We ran r2SCAN with HSE06 band edges on silicon on the oxygen site in monoclinic ZrO2 (Wyckoff 4e, neighbour shell 3 × Zr + 1 × O, d_avg = 2.21 Å) (remark: an unsure finite-size correction; the host's gap may be too narrow) and found that its (6+/4+) level relative to the valence band maximum is 2.81 eV, its (6+/4+) level's depth below the conduction band minimum is 2.40 eV, its (4+/2+) level relative to the valence band maximum is 3.34 eV and its (4+/2+) level's depth below the conduction band minimum is 1.86 eV. When Ge on Al's site in wurtzite AlN (P63mc) is calculated with DD-RSH-CAM (remark: this method missed its lab check), the (+/-) level relative to the valence band maximum is 5.43 eV and the (+/-) level's depth below the conduction band minimum is 0.96 eV. When a Σ5 (001) coincidence-site-lattice twist boundary decorated with boron in body-centred cubic molybdenum (interstitially segregated, 1.01 solute atoms per square nanometre) is calculated with r2SCAN + Landauer transport (remark: this method missed its lab check on pure metals' clean boundaries; may not be converged), the solute-induced increase in specific grain boundary resistance is 0.020 fΩ m², the Sharvin-corrected specific resistance is 1.14 fΩ m², the ⟨R⟩, average electron reflection probability is 58.5 % and the Landauer conductance per unit cross-sectional area is 0.5128 ×10¹⁵ S/m². When iron on the silicon site in zinc blende GeSi is calculated with r2SCAN with HSE06 band edges (remark: a further charge may be stable; a charge may not be stable; this method missed its lab check), the lowest stable defect charge state is -2 e. We ran ωB97M-V//ωB97X-D3(BJ) on the OAc⁻ + Cu DEA channel of gaseous Cu(OAc) (remark: not checked against measurements) and found that its thermodynamic threshold energy at 0 K is 0.34 eV. When Al substituting for Ni at the Σ9 (221)[1-10] symmetric tilt grain boundary in CsCl-type NiAl (substituting on the most open Ni site, one antisite atom per 0.74 nm²) is calculated with r2SCAN (remark: not checked against measurements), the E_seg vs. substitutional solute in bulk NiAl (E_seg < 0: segregation favored) is -0.62 eV. We ran HSE06 on a carbon vacancy defect paired with oxygen on the carbon site in 4H-SiC (4H polytype, charge -1, spin 1/2, on the hexagonal site of C and the quasi-cubic site of C, about Cs symmetry, nucleus: Si with 4 C at 1.88 to 1.92 Å, 4.15 Å from the atom with the most spin) (remark: the isotropic part lacks core polarization) and found that its ²⁹Si isotropic hyperfine coupling constant is -30.2 MHz and its anisotropic ²⁹Si hyperfine constant b (A∥ = a + 2b) is -0.18 MHz. We ran PBEsol on hafnium on the nickel site in fluorite-type NiSi2 (remark: not checked against measurements) and found that its algebraically smallest eigenvalue of Pij, the elastic dipole tensor (positive if the crystal expands) is 18.2 eV, its P2, elastic dipole tensor eigenvalue with P1 ≤ P2 ≤ P3 (positive for expansion) is 21.2 eV and its highest principal component of the elastic dipole tensor, P_max (positive for expansion of the host) is 21.2 eV. We ran BEEF-vdW on rescaled rev-vdW-DF2 geometries on a single silver atom substituted into the palladium lattice 1.9 Å beneath the (100) face (remark: the same calculation in rev-vdW-DF2 missed its lab check on pure metals) and found that its E_sub (Ag replacing Pd, solid Ag and Pd as references) is -0.10 eV and its energy of segregation from the corresponding site 3.9 Å deep to this site (negative if favorable) is -0.03 eV. When Zn on Mo's site in free-standing monolayer 2H-MoSe2 is calculated with HSE06 (remark: such values missed their lab check), the (-/2-) level relative to the valence band maximum is 2.05 eV, the (-/2-) level's depth below the conduction band minimum is -0.07 eV and the vacuum-aligned ε(-1/-2) is -3.68 eV. We ran PBEsol on antipolar o-ZrO2 (Pbca) containing 6.25 cation% Ce in successively filled adjacent cation layers perpendicular to [010] of the polar phase (fully relaxed Zr30Ce2O64 supercell) and found that its smallest of the three pseudocubic lattice parameters is 5.051 Å, its second-longest pseudocubic lattice parameter is 5.094 Å and its long-axis lattice parameter of the pseudocubic cell is 5.265 Å. When polar orthorhombic (Pca21) Hf0.5Zr0.5O2 with uncompensated vacancies on 1.56% of the O sites ((001) film at 0% biaxial strain, one quasi-random Hf16Zr16O63 cell, single domain, axis 1 the long one and 3 along the polarization as counted from fluorite) is calculated with r2SCAN+rVV10 (remark: not checked against measurements), the substrate-clamped piezoelectric constant d33,f in the out-of-plane direction is -4.54 pm/V. When the reaction BuSH → SBu* + H* (by S-H scission; BuSH = butanethiol) on OH-terminated amorphous TiO2 (4.1 OH nm⁻²) (slab cell with a surface area of 1.46 nm²) is calculated with optB88-vdW//r2SCAN+rVV10 (remark: r2SCAN+rVV10 missed its lab check on barriers; one patch of a glass that a learned potential made), the reaction barrier from the adsorbed state is 0.42 eV and the TS energy relative to separated reactants is -0.80 eV. When the gas-phase dissociative ionization e⁻ + ZnCl2(NMe3) → ZnCl(NMe3) + Cl⁺ + 2 e⁻ is calculated with B2GP-PLYP-D3(BJ)//ωB97X-D3(BJ) (remark: not checked against measurements), the thermodynamic threshold energy at 0 K is 17.53 eV. When a C atom (bonded to 2 H, C and Ga, and to Ni of the surface) of intact adsorbed GaEt3 on bare NiSi(010), in the setting Pnma, whose b is the shortest axis (coverage 0.89 per nm²) is calculated with PBEsol ΔSCF on r2SCAN+rVV10 geometries (remark: not checked against measurements; the thin slab distorts; the surface is metastable, as it has a lower form; partly dissociated, with a bond stretched by over 18%; at best metastable, as a reacted form is lower), the core-level C 1s binding-energy shift (relative to C bonded to 2 H, C and Ga in gaseous GaEt3, after adding the adsorbate-free surface's work function) is -1.26 eV. When H_O (one H on an O site) in amorphous In-Ga-Zn oxide with In:Ga:Zn = 10:1:1 (q = +1, H–Ga = 1.64 Å, H–In = 2.14 Å, nearest O at 2.64 Å from H) is calculated with r2SCAN (remark: a learned potential made the glass; this method's wavenumbers just missed their lab check), the wavenumber of the stiffest harmonic H mode is 1610 cm⁻¹ and the q_Bader(H) is -0.49 e. We ran r2SCAN on tetragonal BaNb4O6 (barium niobium oxide) (P4/mmm) (structure optimized with r2SCAN) and found that its specific Sharvin conductance, (001) plane is 0.252 ×10¹⁵ S/m², its specific Sharvin conductance, (100) plane is 0.329 ×10¹⁵ S/m², its specific Sharvin conductance, (110) plane is 0.284 ×10¹⁵ S/m², its specific Sharvin conductance, (101) plane is 0.331 ×10¹⁵ S/m² and its specific Sharvin conductance, (111) plane is 0.304 ×10¹⁵ S/m². When a Zn atom (bonded to 4 O; to 5 O without the defect; 2.01 Å from the defect) at an O vacancy (charge +2; the missing O was bonded to 1 Ga and 3 Zn; nearest metals Zn at 2.0 Å, Zn at 2.5 Å, Zn at 2.7 Å, Ga at 2.8 Å and Ga at 3.1 Å) in amorphous In-Ga-Zn-O (In:Ga:Zn = 1:3:6) is calculated with r2SCAN (remark: not checked against measurements; a learned potential made the glass; includes a lasting rearrangement of the glass; without the cell's charged background, about 0.2 eV higher per unit of positive charge; with the core hole its sign may differ), the Zn 1s XPS binding energy shift (initial-state approximation) referenced to the mean of all Zn sites in the defect-free film is 0.49 eV and the initial-state zinc 1s core-electron binding energy minus that of the same atom without the defect is -0.03 eV. When the He + Lu system (two neutral atoms in free space) (lowest-energy state found, with respect to the isolated atoms) is calculated with scalar-relativistic LDA (remark: not checked against measurements), the energy relative to the separated atoms at R = 0.35 Å is 648.4 eV, the energy relative to the separated atoms at R = 0.4 Å is 457.2 eV, the energy relative to the separated atoms at R = 0.45 Å is 329.5 eV, the energy relative to the separated atoms at R = 0.5 Å is 241.3 eV, the energy relative to the separated atoms at R = 0.6 Å is 135.5 eV and the energy relative to the separated atoms at R = 0.7 Å is 80.89 eV. When the reaction C5H13O2Si* → C3H7* + C2H6O2Si* at a full inhibitor layer of trimethoxy(propyl)silane (bound by Si(nPr)(OMe)3 → SiC5H13O2* + CH3O*; 1.3 per nm²) on clean C54-TiSi2(001) (slab cell with a surface area of 1.57 nm²) is calculated with optB88-vdW//r2SCAN+rVV10 (remark: r2SCAN+rVV10 missed its lab check on layers' densities and losses; the slab has a lower form), the reaction barrier is 1.88 eV. We ran DD-r2SCAN on an oxygen interstitial paired with substitutional nitrogen in diamond cubic Si (ground-state structure at each charge state q) and found that its lowest diagonal component of the elastic dipole tensor in its principal axes, for charge state +1 and a Fermi level at the valence band edge (positive if it swells the crystal) is -14.4 eV, its median eigenvalue of Pij for q = +1 and EF = Ev (positive = lattice expansion) is -12.9 eV and its most positive principal value of the elastic dipole tensor for charge state +1, Fermi level pinned at the VBM (positive for an expansive defect) is -0.6 eV. When an O atom (bonded to 2 In, 1 Ga and 1 Zn; 3.58 Å from the defect) at interstitial H (charge -1; as a hydroxyl; nearest metals Ga at 2.2 Å, In at 2.5 Å, Zn at 2.6 Å, Ga at 2.7 Å and Ga at 2.8 Å) in a-InGaZnO4 cooled at a rate of 3 × 10¹² K/s is calculated with HSE06 on r2SCAN geometries (remark: such values missed their lab check; a learned potential made the glass; it may ionize in a larger cell; metals trap two of the electrons, and in HSE06 such forms are almost never as stable as charge +1; includes a lasting rearrangement of the glass), the ¹⁷O quadrupole coupling C_Q (eQV_zz/h) is 4.65 MHz. When the transition state of the gas-phase reaction Hf(CH3O)(MeCp)2(CH3) + cyclo[OSiH2OSiH2] → Hf(OSiH2OSiH2CH3)(CH3O)(MeCp)2 (singlet path; second reactant: a molecular model of a siloxane ring of two Si; surface modeled: silica) is calculated with ωB97X-D3(BJ), the r_Si–C (forming bond) is 2.68 Å and the forming-bond Si-C Mayer BO is 0.23. We ran binary-encounter-Bethe (BEB) theory on Hartree-Fock orbitals with an ωB97M-V threshold on gaseous Zn(SiH3) (name: (silyl)zinc) (remark: not checked against measurements) and found that its σ_max (total electron-impact ionization) is 8.24 Å² and its peak position of the electron-impact ionization cross section is 57 eV.